Calculated properties

Calculations on SrSnTe2 [P-3m1] with r2SCAN yield a shear modulus of 25 GPa and an elastic modulus of 62 GPa.
With r2SCAN+rVV10, we obtain for Cd13TeS12 [R-3] a shear modulus of 39 GPa and an elastic modulus of 100 GPa.
With r2SCAN+rVV10, we obtain for LiVMoO6 [C2/m] a shear modulus of 32 GPa and an elastic modulus of 81 GPa.
Calculations on NaBa2Sr2SiS4 [I-4] with r2SCAN yield a shear modulus of 23 GPa and an elastic modulus of 58 GPa.
With r2SCAN, we obtain for Cs4Cd6S9 [P1] a shear modulus of 9 GPa and an elastic modulus of 24 GPa.
Calculations on KNiCu5AlAs2 [R3m] with r2SCAN yield a shear modulus of 31 GPa and an elastic modulus of 81 GPa.
With PBEsol, we obtain for Pt2ZrAl [P63/mmc] a shear modulus of 71 GPa and an elastic modulus of 190 GPa.
With r2SCAN, we obtain for Mg5Ta4O15 [P1] a shear modulus of 93 GPa and an elastic modulus of 236 GPa.